First-principles data

## cubic Mo3Al (space group Pm-3n), In_Mo, chemical potentials bounded by the elemental phases or spontaneous vacancy formation, competing compounds not considered
RPBE on r2SCAN geometries results
remark: not checked against measurements
dissolution energy of In from bulk In (Mo-rich): 2.43 eV
dissolution energy of In from bulk In (Al-rich): 2.12 eV

## tetragonal Ti2CN (space group I41/amd), Ga_i, ordered alloy
PBEsol on r2SCAN geometries results
remark: not checked against measurements; it pushes an atom of N off its site
Ga defect formation energy (reference: elemental bulk Ga): 8.50 eV

## tetragonal WSi2 (space group I4/mmm), S trapped at a vacancy of W, relative to the defect-free crystal, S adjacent to 5 Si, H2S as S source and H2 as by-product, pure W as reservoir for the removed W
RPBE on rescaled r2SCAN geometries results
remark: not checked against measurements; vacancy energies converge slowly with the cell's size in this crystal
dissolution energy neglecting zero-point vibrations: 5.20 eV
solution energy E_sol with r²SCAN ZPE: 5.12 eV

## NbAl3 (space group I4/mmm), Be on Al's site, the lowest of the inequivalent sites
optB86b-vdW on r2SCAN geometries results
remark: not checked against measurements
defect formation energy of dissolved Be, chemical potentials fixed by bulk Be and bulk Al: 0.70 eV

## orthorhombic NiSi (space group Pnma), C trapped at a vacancy of Si, relative to the defect-free crystal, C adjacent to 5 Ni, CH4 as C source and H2 as by-product, pure Si as reservoir for the removed Si
RPBE on rescaled r2SCAN geometries results
remark: not checked against measurements
dissolution energy neglecting zero-point vibrations: 4.70 eV
solution energy E_sol with r²SCAN ZPE: 4.13 eV

## single interstitial Ni atom in a-Ta3N5, q = +1, E_F = E_g/2 above the VBM, average of the lowest-energy sites of all cells
PBEsol on r2SCAN geometries results
remark: not checked against measurements; a learned potential made the glass
solution energy with respect to elemental bulk Ni: -0.31 eV
solution energy with a gas-phase Ni atom as reference: -5.77 eV

## single interstitial Bi atom in a-Ta50Si20N30, relaxed from the largest voids, site-averaged
r2SCAN meta-GGA results
remark: not checked against measurements; a learned potential made the glass; an estimate, as the glass settled further at some sites
solution energy with respect to elemental bulk Bi: 2.27 eV

## single interstitial Zn atom in a-TiB2, relaxed from the largest voids, site-averaged
PBEsol on r2SCAN geometries results
remark: not checked against measurements; a learned potential made the glass; the glass settled further at some sites; an estimate, as the glass settled further at some sites
solution energy with respect to elemental bulk Zn: 0.29 eV

## RhSi (space group Pnma), Mg on Si's site, rich limits set by the pure elements or spontaneous vacancies, ignoring other compounds
RPBE on r2SCAN geometries results
remark: not checked against measurements
dissolution energy of Mg from bulk Mg (Rh-rich): -0.21 eV
dissolution energy of Mg from bulk Mg (Si-rich): 1.37 eV

## an extra K atom in amorphous Hf41Si11N48, relaxed from the largest voids, mean over sites
PBEsol on r2SCAN geometries results
remark: not checked against measurements; a learned potential made the glass
solution energy with respect to elemental bulk K: 1.36 eV

## ZrSi2 (space group Cmcm), O trapped at a vacancy of Zr, O next to 2 Si, including the vacancy's formation, O taken from O2 gas, removed Zr referred to the pure element
PBEsol on rescaled r2SCAN geometries results
remark: not checked against measurements
dissolution energy neglecting zero-point vibrations: 1.70 eV
solution energy E_sol with r²SCAN ZPE: 1.74 eV

## NbN (space group P-6m2), Os on Nb's site, rich limits set by the pure elements or spontaneous vacancies, ignoring other compounds
RPBE on r2SCAN geometries results
remark: not checked against measurements
dissolution energy of Os from bulk Os (Nb-rich): 4.36 eV
dissolution energy of Os from bulk Os (N-rich): 2.45 eV

## a-Ga2O3, one Ne atom, site of lowest insertion energy in one supercell, nearest atom of the unperturbed glass 2.28 Å from its center, tightest contact Ne–O 2.46 Å
r2SCAN+rVV10 results
remark: not checked against measurements; a learned potential made the glass; bonds of the glass change
solution energy (relative to the free gas, negative if bound): 0.35 eV
ZPE term in the dissolution energy: 0.03 eV

## hexagonal NbB2 (space group P6/mmm), Re_i
optB86b-vdW on r2SCAN geometries results
remark: not checked against measurements; it pushes an atom of B off its site
Re defect formation energy (reference: elemental bulk Re): 8.56 eV

## hexagonal Ti3SiC2 (space group P63/mmc), Pt_Si
RPBE on r2SCAN geometries results
remark: not checked against measurements
defect formation energy of dissolved Pt, chemical potentials fixed by bulk Pt and bulk Si: 0.00 eV

## orthorhombic TiSi2 (space group Cmcm), N trapped at a vacancy of Ti, 3 Si and 1 Ti around the N atom, energy to form the vacancy counted, N2 gas as the N source, removed Ti placed in a pure Ti reservoir
r2SCAN meta-GGA results
remark: not checked against measurements
dissolution energy neglecting zero-point vibrations: 2.98 eV
heat of solution with zero-point correction: 3.02 eV

## hexagonal NbSi2 (space group P6222), Ga_Si, chemical potentials bounded by the elemental phases or spontaneous vacancy formation, competing compounds not considered
r2SCAN meta-GGA results
remark: not checked against measurements
dissolution energy of Ga from bulk Ga (Nb-rich): -0.44 eV
dissolution energy of Ga from bulk Ga (Si-rich): 0.36 eV

## an extra Rh atom in amorphous ZrO2, charge 0, mean over cells' lowest sites
HSE06 on r2SCAN geometries results
remark: not checked against measurements; a learned potential made the glass
solution energy with a gas-phase Rh atom as reference: -2.37 eV

## hexagonal Ti5Si3 (space group P63/mcm), Hf_Si
RPBE on r2SCAN geometries results
remark: not checked against measurements
defect formation energy of dissolved Hf, chemical potentials fixed by bulk Hf and bulk Si: 3.92 eV

## cubic IrAl (space group Pm-3m), I trapped at a vacancy of Ir, 8 Al and 6 Ir around the I atom, energy to form the vacancy counted, I2 gas as the I source, removed Ir placed in a pure Ir reservoir
PBEsol on rescaled r2SCAN geometries results
remark: not checked against measurements; the real crystal is probably full of vacancies, unlike this ideal one
dissolution energy neglecting zero-point vibrations: 7.31 eV
solution energy E_sol with r²SCAN ZPE: 7.33 eV

## TaN (space group P-62m), interstitial Re
PBEsol on r2SCAN geometries results
remark: not checked against measurements; may not be converged with the cell's size
Re defect formation energy (reference: elemental bulk Re): 9.29 eV

## single interstitial Ta atom in a-Ti37Al27C36, relaxed from the largest voids, site-averaged
PBEsol on r2SCAN geometries results
remark: not checked against measurements; a learned potential made the glass
solution energy with respect to elemental bulk Ta: -0.10 eV

## cubic TiC (space group Fm-3m), Ir_i
optB86b-vdW on r2SCAN geometries results
remark: not checked against measurements; it pushes an atom of C off its site
Ir defect formation energy (reference: elemental bulk Ir): 7.74 eV

## cubic WN (space group Pm-3m), Br_i, most stable site, Br takes a site of N and pushes that atom out, Br next to 3 W and 7 N, host N/W displaced off the lattice sites, Br taken from Br2 gas
PBEsol on rescaled r2SCAN geometries results
remark: not checked against measurements; the lowest interstitial has a host atom off its site, which may take a high barrier to reach; in the undisturbed crystal it would dissolve less, bind to vacancies much more strongly and perhaps move faster; the small cell strains the interstitial, raising its energy
dissolution energy neglecting zero-point vibrations: 4.86 eV
solution energy E_sol with r²SCAN ZPE: 4.89 eV

## tetragonal Ru2Al3 (space group I4/mmm), W_Ru, chemical potentials bounded by the elemental phases or spontaneous vacancy formation, competing compounds not considered
PBEsol on r2SCAN geometries results
remark: not checked against measurements
dissolution energy of W from bulk W (Ru-rich): 2.33 eV
dissolution energy of W from bulk W (Al-rich): 0.65 eV

## cubic OsAl (space group Pm-3m), Co_Os
PBEsol on r2SCAN geometries results
remark: not checked against measurements
defect formation energy of dissolved Co, chemical potentials fixed by bulk Co and bulk Os: -0.31 eV

## an extra K atom in amorphous Ti35Al15N50, relaxed from the largest voids, mean over sites
PBEsol on r2SCAN geometries results
remark: not checked against measurements; a learned potential made the glass
solution energy with respect to elemental bulk K: 1.90 eV

## tetragonal Ta4N5 (space group I4/m), Ir_N, lowest-energy inequivalent site, rich limits bounded by the elemental phases or spontaneous vacancy formation, competing compounds not considered
r2SCAN meta-GGA results
remark: not checked against measurements
dissolution energy of Ir from bulk Ir (Ta-rich): 1.92 eV
dissolution energy of Ir from bulk Ir (N-rich): 3.48 eV

## cubic AuAl2 (space group Fm-3m), Ar trapped at a vacancy of Au, Ar with 8 Al in its coordination shell, energy to create the vacancy included, uptake from Ar gas, Au removed to a pure Au reservoir
RPBE on rescaled r2SCAN geometries results
remark: not checked against measurements
dissolution energy neglecting zero-point vibrations: 6.95 eV
solution energy E_sol with r²SCAN ZPE: 6.98 eV

## extra Co atom in densified amorphous SiO2, q = +3, E_F = E_g/2 above the VBM, average of the lowest-energy sites of all cells
PBEsol on r2SCAN geometries results
remark: not checked against measurements; the glass is a bond-switching model; charge or spin leaves the guest in some cells
solution energy with respect to elemental bulk Co: 8.20 eV
solution energy with a gas-phase Co atom as reference: 2.38 eV

## ZrC (space group Fm-3m), O trapped at a vacancy of Zr, O next to 5 Zr, host C displaced off the lattice sites, including the vacancy's formation, O taken from H2O with release of H2, removed Zr referred to the pure element
RPBE on rescaled r2SCAN geometries results
remark: not checked against measurements
dissolution energy neglecting zero-point vibrations: 4.63 eV
solution energy E_sol with r²SCAN ZPE: 4.41 eV

## single interstitial Hf atom in a-TaN, relaxed from the largest voids, site-averaged
r2SCAN meta-GGA results
remark: not checked against measurements; a learned potential made the glass; an estimate, as the glass settled further at some sites
solution energy with respect to elemental bulk Hf: -0.74 eV